Simulation summary

Compound  Space group  Method  Cell volume per atom [Å^3/atom]
BaPbZr2O6  R3, No. 146  SevenNet-l3i5 (machine-learned potential)  16.7
NiCu2Sn4  C2/m  PBEsol  18.6
LaAu4Ag2  I4/mmm, No. 139  PET-OMAD-S (machine-learned potential)  19.6
Mg4Se2IBr3  Cm, No. 8  r2SCAN+D3(BJ)  25.2